YInBi2, film with its surfaces parallel to the (110) planes, approximately 9 Å thick, with Sc on the outermost Y sites
functional: GGA-PBEsol
remark: doubtful
density of states within about 0.2 eV of the Fermi energy: 0.584 states/eV per atom